First-principles data

A substitutional fluorine impurity at the oxygen site (FO) in quartz-type germanium oxide (charge 0, spin 1/2, about C1 symmetry, nucleus: Ge with 3 O at 1.77 to 1.78 Å, with the most spin) was studied in DD-PBE0 on HSE06 geometries (remark: this charge is never the stable one), where its ⁷³Ge quadrupolar coupling constant equals -10.6 MHz and its spin density integrated over the atom's Voronoi cell equals 0.505 electrons. A vacancy–germanium defect pair (VAl–GeAl) in α-aluminium oxide [#167] (charge +1, spin 3/2, about C3 symmetry, nucleus: Ge with 6 O at 1.86 to 1.94 Å, part of the defect, 3.82 Å from the atom with the most spin) was studied in r2SCAN on HSE06 geometries (remark: a state with opposed spins is lower; the ground state is unsure), where its ⁷³Ge quadrupolar coupling constant equals -5.62 MHz and its spin density integrated over the atom's Voronoi cell equals -0.001 electrons. Ge on Si's site next to a vacancy of O in alpha-quartz SiO2 [P3221] (charge +1, spin 1/2, about C1 symmetry, nucleus: Ge with 3 O at 1.75 Å, part of the defect and with the most spin) was studied in r2SCAN on HSE06 geometries (remark: this charge is never the stable one), where its ⁷³Ge quadrupolar coupling constant equals 15.5 MHz and its spin density integrated over the atom's Voronoi cell equals 0.631 electrons. Ge on Si's site in β-Si3N4 [P63/m] (charge -1, spin 1/2, about Cs symmetry, nucleus: Ge with 4 N at 1.88 to 1.92 Å, part of the defect and with the most spin) was studied in HSE06 (remark: this charge is never the stable one), where its ⁷³Ge quadrupolar coupling constant equals -24.3 MHz, its electric field gradient asymmetry parameter equals 0.84, its spin density integrated over the atom's Voronoi cell equals 0.344 electrons, its PAW-sphere s spin population of the atom equals 0.165 electrons, its p-orbital spin population in the atom's PAW sphere equals 0.071 electrons and its d-projected spin magnetization within the atom's PAW sphere equals 0.019 electrons.